Calculations on CsMn2V2O7Cl (Pma2) with r2SCAN+U yield a single-crystal elastic constant C11 of 105 GPa, a single-crystal elastic constant C12 of 28.6 GPa, a single-crystal elastic constant C13 of 30.0 GPa, a single-crystal elastic constant C22 of 65.3 GPa, a single-crystal elastic constant C23 of 23.5 GPa and a single-crystal elastic constant C33 of 68.4 GPa.

With r²SCAN, we obtain for CaMg2Au (Cmcm, no. 63) a single-crystal elastic constant C11 of 67.2 GPa, a single-crystal elastic constant C12 of 36.9 GPa, a single-crystal elastic constant C13 of 41.6 GPa, a single-crystal elastic constant C22 of 67.8 GPa, a single-crystal elastic constant C23 of 26.0 GPa and a single-crystal elastic constant C33 of 77.3 GPa.

With r2SCAN+rVV10, we obtain for InSnTe3 (C2/m, no. 12) a single-crystal elastic constant C44 of 9.2 GPa, a single-crystal elastic constant C55 of 7.3 GPa, a single-crystal elastic constant C66 of 16.5 GPa, a single-crystal elastic constant C15 of 9.8 GPa, a single-crystal elastic constant C25 of -2.7 GPa and a single-crystal elastic constant C35 of 2.5 GPa.

Calculations on BaCa5As4 (C2/m) with r2SCAN+rVV10 yield a single-crystal elastic constant C46 of -2.8 GPa.

With r2SCAN+U, we obtain for double perovskite Sr2NiUO6 a single-crystal elastic constant C11 of 205 GPa, a single-crystal elastic constant C12 of 98.7 GPa, a single-crystal elastic constant C13 of 102 GPa, a single-crystal elastic constant C22 of 187 GPa, a single-crystal elastic constant C23 of 90.7 GPa and a single-crystal elastic constant C33 of 200 GPa.

With r2SCAN+rVV10, we obtain for V2Se (P4/nmm) a single-crystal elastic constant C11 of 269 GPa, a single-crystal elastic constant C12 of 65.1 GPa, a single-crystal elastic constant C13 of 18.8 GPa, a single-crystal elastic constant C33 of 77.2 GPa, a single-crystal elastic constant C44 of 17.1 GPa and a single-crystal elastic constant C66 of 104 GPa.

With r²SCAN, we obtain for BaRu2O6 (Pbam, no. 55) a single-crystal elastic constant C11 of 239 GPa, a single-crystal elastic constant C12 of 119 GPa, a single-crystal elastic constant C13 of 106 GPa, a single-crystal elastic constant C22 of 169 GPa, a single-crystal elastic constant C23 of 55.1 GPa and a single-crystal elastic constant C33 of 419 GPa.

With r²SCAN, we obtain for gallium fluoride (Cmcm, no. 63) a single-crystal elastic constant C11 of 162 GPa, a single-crystal elastic constant C12 of 44.3 GPa, a single-crystal elastic constant C13 of -13.7 GPa, a single-crystal elastic constant C22 of 135 GPa, a single-crystal elastic constant C23 of -31.7 GPa and a single-crystal elastic constant C33 of 150 GPa.

Calculations on Al3Te3I (Pnma) with r2SCAN+rVV10 yield a single-crystal elastic constant C44 of 8.8 GPa, a single-crystal elastic constant C55 of 10.0 GPa and a single-crystal elastic constant C66 of 9.3 GPa.

With r2SCAN+U, we obtain for Na2Mn(SO4)2 (C2/c, no. 15) a single-crystal elastic constant C44 of 27.4 GPa, a single-crystal elastic constant C55 of 24.2 GPa, a single-crystal elastic constant C66 of 36.5 GPa, a single-crystal elastic constant C15 of 12.6 GPa, a single-crystal elastic constant C25 of 3.6 GPa and a single-crystal elastic constant C35 of 10.5 GPa.

Calculations on AgZn3GaS5 (P1, no. 1) with r²SCAN yield a single-crystal elastic constant C24 of 0.2 GPa, a single-crystal elastic constant C25 of 0.0 GPa, a single-crystal elastic constant C26 of -0.5 GPa, a single-crystal elastic constant C34 of 0.0 GPa, a single-crystal elastic constant C35 of -0.1 GPa and a single-crystal elastic constant C36 of 0.0 GPa.

With r²SCAN, we obtain for RhCuAg (P4/nmm, no. 129) a single-crystal elastic constant C11 of 261 GPa, a single-crystal elastic constant C12 of 101 GPa, a single-crystal elastic constant C13 of 133 GPa, a single-crystal elastic constant C33 of 183 GPa, a single-crystal elastic constant C44 of 71.6 GPa and a single-crystal elastic constant C66 of 62.6 GPa.